Si(100)-(2×1):F with F–Si–Si–F dimers, surface Si atom (bonded to 2 F and 2 Si; 1.5 Å below the adsorbate-free surface's top heavy atom) beside intact adsorbed MoO2Cl2, θ = 0.85 nm⁻² / PBEsol ΔSCF on r²SCAN+rVV10 geometries (remark: its lab check passed, but had no case like this; a bond of the surface opens) / Si 2p3/2 core ionization energy (relative to the vacuum level of the surface with no adsorbate, calibrated using one experimental peak) 107.62 eV / Si 2p3/2 binding energy shift relative to the substrate peak 1.98 eV
S-site F in free-standing 2H-WS2 single layer / r²SCAN+rVV10 (remark: such values missed their lab check) / (1+/0) level relative to the valence band maximum 0.99 eV / donor ionization energy (1+/0) 0.98 eV / (+1/0) charge transition level relative to the vacuum level -4.96 eV / acceptor ionization energy (0/1-) 2.03 eV / (0/1-) level's depth below the conduction band minimum -0.06 eV / (0/-1) charge transition level relative to the vacuum level -3.92 eV
HCl adsorbed on α-cristobalite SiO2(101) with 4.9 NH2 per nm², 0.61 intact molecules per nm² / rev-vdW-DF2//r²SCAN+rVV10 (remark: not checked against measurements; the surface is metastable, as it has a lower form; at best metastable, as a reacted form is lower in r2SCAN+rVV10) / adsorption energy, defined as E(adsorbate/surface) − E(surface) − E(free adsorbate) -0.41 eV
In-Ga-Zn oxide (amorphous, 1:1:2 metal atomic ratio), O atom (bonded to 1 In, 1 Ga and 1 Zn; 2.72 Å from the defect) at an O vacancy holding two H (charge 0; as two H on metals; the missing O was bonded to 1 In, 1 Ga and 2 Zn; nearest metals In at 1.9 Å, Zn at 2.4 Å, Zn at 2.4 Å, Ga at 2.7 Å and Zn at 3.4 Å) / LAK on r²SCAN geometries (remark: such values missed their lab check; a learned potential made the glass; includes a lasting rearrangement of the glass; the sign means little, as η is near 1) / nuclear quadrupole coupling constant C_Q of ¹⁷O -3.17 MHz
aqueous-phase [FeF(H2O)5]2+, octahedral, S = 5/2 / B3LYP-D4/C-PCM with no outer waters / O–H bond length of the H with the most positive partial charge 0.973 Å / vibrational ZPE 331.6 kJ/mol / coordination number of the Fe center 6
gas-phase dissociative electron attachment e⁻ + In(EtCp)Me2 → InMe2⁻ + EtCp / ωB97M-V//ωB97X-D3(BJ) (remark: not checked against measurements) / thermochemical reaction threshold ΔE(0 K) 1.31 eV
CH3CH2CH3* → CH3CH2CH2* + H* on Al/Rh-terminated RhAl(110) / RPBE//rev-vdW-DF2 / E_a,app (from the gas-phase reactant) 1.26 eV
V_O + N near the interface of a-SiO2 on a-InGaZnO4, 6.4 angstroms inside the InGaZnO4 (amorphous) from interface 1 / HSE (remark: one site in one model; this method missed its lab check) / one third of the trace of the 14N hyperfine tensor A, atom with the most spin, charge state +4 45.0 MHz
bare monoclinic HfO2(-111), surface Hf atom (bonded to 6 O, and to O of the adsorbate; 1.1 Å below the adsorbate-free surface's top heavy atom) beside intact adsorbed N2O, coverage 0.76 per nm² / PBEsol ΔSCF on r²SCAN+rVV10 geometries (remark: its lab check passed, but had no case like this; its calibration, in a metal, may not carry over; less sure for a transition metal in a compound) / Hf 4f7/2 core ionization energy (relative to the vacuum level of the surface with no adsorbate, calibrated using one experimental peak) 21.54 eV
isolated neutral Ir–Hg atom pair, lowest state found, impact parameter b = 0, vs. E_cm / scalar-relativistic LDA (remark: not checked against measurements; lacks spin-orbit coupling, which matters here) / r_min(E = 1 eV) 2.062 Å / r_min(E = 3 eV) 1.954 Å / r_min(E = 10 eV) 1.769 Å / r_min(E = 30 eV) 1.546 Å / r_min(E = 100 eV) 1.276 Å
adsorbed CH3NH on Si–Ti-terminated C54-TiSi2(131) (lattice constants ordered a < b < c) / rev-vdW-DF2 / nearest-neighbour N_ads–Si_surf distance 1.87 Å / nearest-neighbour N_ads–Ti_surf distance 2.21 Å / adsorbate C–H bond length 1.10 Å / adsorbate C–N bond length 1.48 Å / adsorbate N–H bond length 1.03 Å
gas-phase dissociative ionization e⁻ + MoO2(NEt2) → MoO2 + NEt2⁺ (rearranged) + 2 e⁻ / B2GP-PLYP-D3(BJ)//ωB97X-D3(BJ) (remark: not checked against measurements) / thermochemical reaction threshold ΔE(0 K) 9.10 eV
Ti-doped polar orthorhombic Hf0.5Zr0.5O2 (Pca2₁) with Ti on 12.5% of cation sites, (001) film, +2% biaxial strain, one Hf14Zr14Ti4O64 SQS / r²SCAN+rVV10 / Ti effective coordination number 5.5 / average bond distance of Ti to its bonded neighbors 1.985 Å / Hf effective coordination number 6.4 / average bond distance of Hf to its bonded neighbors 2.128 Å / Zr effective coordination number 6.4 / average bond distance of Zr to its bonded neighbors 2.143 Å
Al at the Σ5 (210)[001] symmetric tilt grain boundary in bcc Mo, one solute atom per 0.89 nm² / r²SCAN (remark: not checked against measurements) / solute energy at the most stable free-surface site on either side of the fracture, relative to substitutional solution in bulk Mo (negative = segregates) -1.24 eV
In-Zn-O in the amorphous phase (In:Zn at. ratio 1:2), Zn atom (bonded to 4 O; 3.73 Å from the defect) at an O vacancy holding one H (charge -1; as H on metal; the missing O was bonded to 1 In and 2 Zn; nearest metals Zn at 1.8 Å, Zn at 2.0 Å, In at 2.2 Å, In at 3.2 Å and Zn at 3.3 Å) / HSE06 on r²SCAN geometries (remark: such values missed their lab check; a learned potential made the glass; it may ionize in a larger cell; metals trap two of the electrons, and in HSE06 such forms are almost never as stable as charge +1) / ⁶⁷Zn C_Q 31.2 MHz
isolated neutral Li–Mn atom pair, lowest electronic state found, relative to the separated-atom limit / scalar-relativistic r²SCAN (remark: not checked against measurements) / interatomic potential energy U(r) at r = 0.3 Å 704.1 eV / interatomic potential energy U(r) at r = 0.35 Å 478.0 eV / interatomic potential energy U(r) at r = 0.4 Å 336.4 eV / interatomic potential energy U(r) at r = 0.45 Å 244.6 eV / interatomic potential energy U(r) at r = 0.5 Å 183.0 eV / interatomic potential energy U(r) at r = 0.6 Å 108.1 eV
disordered RuO2 layer on Ru(0001), with 3.8 OH per nm² (a model of ruthenium's native oxide), reaction Hf(NMe2)4 → C8H23HfN4* + H* (by C-H scission; Hf(NMe2)4 = tetrakis(dimethylamido)hafnium) at a full inhibitor layer of acetic acid (bound by AcOH + OH* → C2H3O2* + H2O; 3.8 per nm²), surface cell area 1.57 nm² / r²SCAN+rVV10 (remark: not checked against measurements; one patch of a glass that a learned potential made) / transition-state energy relative to the separated reactants -0.09 eV / activation barrier relative to the adsorbed state 1.35 eV / change in transition-state energy due to the inhibitor (inhibited − uninhibited, most favorable site on each) 2.22 eV
Ga2O3 with an amorphous structure, interstitial H (charge 0; as unbonded H; nearest metals Ga at 2.4 Å, Ga at 2.4 Å, Ga at 2.5 Å, Ga at 2.7 Å and Ga at 3.0 Å) / LAK on r²SCAN geometries (remark: not checked against measurements; a learned potential made the glass; this form is never the stable one in HSE06) / square root of the second central moment of the full EPR spectrum due to In, Ga and H hyperfine interactions 23.9 mT / standard deviation of the full EPR spectrum due to In, Ga and H hyperfine splittings excluding the largest-contributing nucleus 3.7 mT / normalized participation ratio of the spin density (~180-atom cell) 0.017
In-Zn-O in the amorphous phase (In:Zn at. ratio 1:1), Zn atom (bonded to 4 O at 1.93 to 1.98 Å) (the higher in coupling of 2 such), no defects, quench #3 / r²SCAN (remark: such values missed their lab check; a learned potential made the glass) / ⁶⁷Zn C_Q 29.0 MHz / quadrupolar asymmetry parameter η_Q 0.25
RhCp(CO)2 adsorbed on Rh(111) precovered with 5.1 O per nm², supercell area of 1.57 nm² / rev-vdW-DF2 (remark: this method missed its lab check on clean surfaces) / energy of adsorption (negative = exothermic) -2.74 eV
a single Ta adatom on W(110) / r²SCAN+rVV10 (remark: this method missed its lab check on barriers) / E_d (hopping, easiest direction) 0.742 eV
monoclinic (P21/c) Hf0.5Zr0.5O2 with P on 12.5% of the cation sites and compensating vacancies on 3.12% of the cation sites, stress-free, one quasi-random Zr14Hf13P4O64 cell / r²SCAN+rVV10 / crystallographic density 7.177 g/cm^3 / effective polar phonon frequency 331 cm^-1
second intermediate in the aqueous cleavage of the Si-O bond of Si(OH)3-OSi(OH)3 (a cluster model of SiO2) by water (helped by H3PO4), 3 further explicit waters, etchant at 1 mol/L, associative path; at this point: adduct / ωB97M-V/SMD//B3LYP-D4 (remark: a structure keeps a stray imaginary mode) / Si(central)–O(leaving) Wiberg index 0.40 / IAO charge on the central Si atom 1.88 e / leaving O atom charge (IAO) -0.87 e
fragmentation of surface-bound Ni(CO)3 into Ni(CO)2 and CO adsorbates on NiSi(010) (Ni and Si in the terminating layer, unit cell edges b < a < c) / optB88-vdW//rev-vdW-DF2 (remark: this method puts whole depositions too far uphill) / ΔE_rxn (species adsorbed separately) -0.33 eV
one H sitting in an O vacancy of amorphous Ga-Zn oxide having Ga:Zn = 5:1, averaged across sites / HSE06 (relaxed in HSE06) (remark: a learned potential made the glass; not checked against measurements; leaves out levels buried in the valence band, so may be too shallow) / position of the filled Kohn-Sham defect state relative to the CBM, q = -1 -1.93 eV
clean Si(001)-2×1, reaction PH3(g) → PH2* + H* (dissociative adsorption; PH2 goes to the Si atom and H to the C atom) at the two atoms of one dimer (bare Si and bare C), 2.36 nm² cell / HSE06-D3(BJ)//r²SCAN+rVV10 (remark: r2SCAN+rVV10 missed its lab check on barriers) / transition-state energy relative to the separated reactants -0.40 eV / reverse reaction barrier 2.23 eV
Ti(N(CH3)2)3Cp(NH) adsorbed on N/Ti-terminated TiN(100) / rev-vdW-DF2 / adsorbate net charge from Bader charge analysis -1.17 e / ΔWF on adsorption, 1.34 nm² per adsorbate 0.05 eV / highest harmonic vibrational frequency of the adsorbate 3388 cm^-1
appearance of O⁺ from gaseous SbO2Cl under electron impact (co-products: SbOCl + 2 e⁻) / PBE0-D3(BJ)//ωB97X-D3(BJ) (remark: not checked against measurements) / thermochemical reaction threshold ΔE(0 K) 15.92 eV
gaseous SnMe2I2, name: diiododimethyltin / ωB97M-V//ωB97X-D3(BJ) (remark: not checked against measurements; probably a little low, as the bonds to iodine come out too short) / vertical electron detachment energy of the anion 2.72 eV
Cu2Si2Y [I4/mmm], (100) surface orientation, [010] transport direction, no grain boundaries, purely diffuse surface scattering / r²SCAN + a Boltzmann size-effect model (remark: not checked against measurements; its bulk resistivity comes from a calculation that missed its lab check) / ρ_film (5 nm, 295 K) 30.6 μΩ-cm / ρ_film (10 nm, 295 K) 21.0 μΩ-cm / ρ_film (20 nm, 295 K) 15.5 μΩ-cm
tetragonal P4mm KNbO3(001) ferroelectric capacitor with Rh(001) electrodes under short-circuit boundary conditions, 17 cation planes thick, ending in KO, fcc Rh strained to fit the film, abrupt single-domain model, planes counted from the interface that the polarization points away from / r²SCAN+rVV10 (remark: not checked against measurements) / out-of-plane polar shift between the cation and anion sublattices at cation layer 1 0.40 Å / out-of-plane polar shift between the cation and anion sublattices at cation layer 2 0.08 Å / out-of-plane polar shift between the cation and anion sublattices at cation layer 3 0.10 Å / out-of-plane polar shift between the cation and anion sublattices at cation layer 4 0.13 Å / out-of-plane polar shift between the cation and anion sublattices at cation layer 5 0.08 Å / out-of-plane polar shift between the cation and anion sublattices at cation layer 6 0.13 Å
the aqueous conversion of [Zn(C3H5NO2S)(H2O)2] (distorted trigonal bipyramidal, singlet, ligand bound by 1 amine N, 1 carboxyl O and 1 thiol S) to [Zn(C3H5NO2S)(H2O)4] (octahedral, singlet, ligand bound by 1 amine N and 1 thiol S), balanced by liquid water; ligand, in any protonation state: L-cysteinate / ωB97M-V/SMD//B3LYP-D4 with no outer waters (remark: not checked against measurements) / standard Gibbs energy change (ΔG°, 25 °C) 14.4 kJ/mol